{"compound": "hydroxylated anatase TiO2(001) with a terminal OH coverage of 4.7 per nm², in which 3.1 OH per nm² have been replaced by Cl", "system": "1.28 nm² slab cell", "method": "rev-vdW-DF2//r2SCAN+rVV10", "shift of the vacuum level from the unmodified surface (against the potential deep in the slab) [eV]": 0.63}
{"compound": "AlN(10-10), with one F on each top Al and one H on each top N, after replacing 2.2 N per nm² by 3 F each", "system": "0.93 nm² slab cell", "method": "RPBE//r2SCAN+rVV10", "remark": "a rebuilt layer, which a real surface needn't reach", "shift of the vacuum level from the unmodified surface (against the potential deep in the slab) [eV]": -0.10}
{"compound": "a-HfO2 surface prepared with 6.7 OH per nm² and then dosed to an uptake of 1.7 HF per nm²", "system": "1.20 nm² slab cell", "method": "rev-vdW-DF2//r2SCAN+rVV10", "remark": "a rebuilt layer, which a real surface needn't reach; one patch of a glass that a learned potential made", "shift of the vacuum level from the unmodified surface (against the potential deep in the slab) [eV]": 0.32}
{"compound": "Si(110), with one H on each top Si atom, after adsorbing 3.2 H per nm²", "system": "1.25 nm² cell", "method": "RPBE//r2SCAN+rVV10", "remark": "a rebuilt layer, which a real surface needn't reach; r2SCAN+rVV10 missed its lab check on level shifts", "shift of the vacuum level from the unmodified surface (against the potential deep in the slab) [eV]": 0.05}
{"compound": "InP(110) slab with 8.2 HF per nm² adsorbed on its originally bare surface", "system": "1.47 nm² slab cell", "method": "rev-vdW-DF2//r2SCAN+rVV10", "remark": "a rebuilt layer, which a real surface needn't reach; r2SCAN+rVV10 missed its lab check on level shifts", "shift of the vacuum level from the unmodified surface (against the potential deep in the slab) [eV]": 0.26}
{"compound": "(10-10) face of β-Si3N4, initially adsorbate-free, following HCl uptake of 0.8 molecules/nm²", "system": "1.32 nm² slab cell", "method": "RPBE//r2SCAN+rVV10", "remark": "a rebuilt layer, which a real surface needn't reach", "shift of the vacuum level from the unmodified surface (against the potential deep in the slab) [eV]": -0.13}
{"compound": "Si0.5Ge0.5(100)-(2×1), with one H on each dimer atom, after adsorbing 2.4 HCl per nm²", "system": "1.23 nm² cell", "method": "HSE06//r2SCAN+rVV10", "remark": "a rebuilt layer, which a real surface needn't reach; one random arrangement of the alloy; r2SCAN+rVV10 missed its lab check on level shifts", "shift of the vacuum level from the unmodified surface (against the potential deep in the slab) [eV]": 0.34}
{"compound": "amorphous InGaZnO4 with 1.7 HCl nm⁻² adsorbed on the clean surface", "system": "1.16 nm² slab cell", "method": "HSE06//r2SCAN+rVV10", "remark": "a rebuilt layer, which a real surface needn't reach; one patch of a glass that a learned potential made", "shift of the vacuum level from the unmodified surface (against the potential deep in the slab) [eV]": 0.23}